Calculated properties

ReSnS2Se2 [P-3m1] by vdW-DF → net magnetic moment μ 0.15 μB per atom
FePt2Ag [P4/mmm], on the lattice of FePt2Zn by PBEsol+SOC → net magnetic moment μ 0.86 μB per atom
Rh3Co13 [Cmm2] by r2SCAN meta-GGA → net magnetic moment μ 1.62 μB per atom
Ba3Ni2O5 [Immm] by HSE06 hybrid DFT → net magnetic moment μ 0.00 μB per atom